Simulation summary

* ZnCdSSe in Cm, at 0.5 GPa: PBEsol (remark: doubtful) mean electronic dielectric constant ε<sub>∞</sub> 6.804, mean long-wavelength refractive index 2.608
* rock-salt GaTe in Fm-3m, +2.25% shear strain between [001] and [110]: HISS theoretical bandgap energy 0.0 eV [experiment: unstrained GaTe (phase not stated): band gap = 1.65 eV (direct)]
* Ca2PtGaO6 in R-3: PBEsol DOS within ~0.2 eV of E<sub>F</sub> 0.500 states/eV per atom
* La-Ir-Al compound LaIr<sub>2</sub>Al<sub>3</sub> in P6/mmm, no. 191: LDA formation energy from the elements -0.7 eV per atom
* Ta-Zr-Cr-Mo compound TaZrCrMo<sub>3</sub> in R3m, no. 160: PET-OMat-S (machine-learned potential) (remark: without LO-TO splitting) highest Γ-point phonon frequency 348 cm-1
* Pt-Au-Al compound PtAu<sub>3</sub>Al<sub>8</sub> in Pm-3m, no. 221: rMS-RPBEl formation energy from the elements -0.6 eV per atom
* lutetium copper tin sulfide (LuCuSnS<sub>3</sub>) in P2<sub>1</sub>/m, no. 11: r2SCAN S-wave velocity of the polycrystalline material 2.040 km s⁻¹, Debye temperature Θ<sub>D</sub> from the average sound velocity 244.2 K
* Ba<sub>2</sub>Te<sub>2</sub>Se<sub>3</sub>S in Fmm2, no. 42: r2SCAN average distance between S and its 2 nearest neighbours 2.674 Å
* niobium oxytriiodide (NbOI<sub>3</sub>) in C2/m, no. 12: PBEsol (remark: doubtful: it includes the strain energy of another functional's geometry) formation energy from the elements -1.3 eV per atom
* bismuth scandate (BiScO<sub>3</sub>) in R3c, no. 161: evGW@r2SCAN theoretical bandgap energy 4.5 eV
* CsTlInNbTe4 in I222: mBEEF formation energy from the elements -0.5 eV per atom
* CaPdGa2Pb in I4mm: PBEsol formation energy from the elements -0.5 eV per atom
* yttrium indium gallium nitride (Y<sub>2</sub>In<sub>3</sub>Ga<sub>3</sub>N<sub>8</sub>) in P3m1, no. 156: Hartree-Fock volume 15 Å3/atom
* indium aluminum phosphide (InAl<sub>2</sub>P<sub>3</sub>) in I-4m2, no. 119, uniaxial strain ∥ [001]: +1%: PET-OMat-S (machine-learned potential) energy relative to the unstrained structure 0.497 meV per atom, uniaxial stress (+ tensile, − compressive) 0.733 GPa
* Sr-Mg-Cd-Sn compound SrMgCdSn<sub>2</sub> in F222, no. 22: r2SCAN volume 28 Å3/atom
* Ca-Y-Mg compound Ca<sub>2</sub>YMg<sub>3</sub> in P4/mmm, no. 123: r2SCAN formation energy from the elements -0.1 eV per atom
* beta-Sn in I41/amd, +1.6% biaxial strain in the (100) plane, other dimensions held: LDA DOS within ~0.2 eV of E<sub>F</sub> 0.459 states/eV per atom, average band velocity magnitude at E<sub>F</sub> 12.82 10⁵ m/s, energy relative to the unstrained structure 5.129 meV per atom, mean in-plane stress (negative in compression) 1.913 GPa
* Au-Ag-Zn compound Au<sub>2</sub>AgZn in Cmmm, no. 65: PET-OMAD-S (machine-learned potential) formation energy from the elements -0.1 eV per atom
* Rh-Ga-Al compound Rh<sub>3</sub>Ga<sub>2</sub>Al in P4/mmm, no. 123: PBEsol+SOC DOS within ~0.2 eV of E<sub>F</sub> 0.387 states/eV per atom
* SrPt2Ag3 in P6/mmm: r2SCAN density ρ 10.99 g/cm^3, mean nearest-neighbor separation 2.847 Å, unit cell dimension a 5.550 Å, c-axis lattice parameter 4.538 Å, average distance from the Ag site to its 8 nearest neighbors 2.776 Å
* Ta-V-Cu-Zn compound TaVCu<sub>6</sub>Zn<sub>4</sub> in I4/mmm, no. 139, shear strain of +3.6% between the [110] and [001] directions: PBEsol (remark: without LO-TO splitting) highest Γ-point phonon frequency 283 cm-1
* Al<sub>7</sub>P<sub>6</sub>Sb in R3m, no. 160: r2SCAN formation energy from the elements -0.6 eV per atom
* Ti-Nb-Cu-Al compound Ti<sub>3</sub>NbCu<sub>2</sub>Al<sub>6</sub> in R3m, no. 160: PET-OMat-S (machine-learned potential) VRH shear modulus G 92.69 GPa, polycrystalline Young's modulus (Hill) 222.4 GPa, maximum zone-centre vibrational frequency of the computational cell 514.8 cm-1, mixing energy relative to Nb<sub>2</sub>CuAl<sub>3</sub> and Ti<sub>2</sub>CuAl<sub>3</sub> in the R-3m structure -3.297 meV per atom, polycrystalline Poisson's ratio ν (Hill average) 0.200, longitudinal sound speed in the polycrystalline material 7.215 km s⁻¹
* MnGa in Cmcm, +3.6% shear strain between [100] and [010]: PET-OMat-S (machine-learned potential) energy relative to the unstrained structure 0.016 meV per atom, shearing stress (τ) 0.161 GPa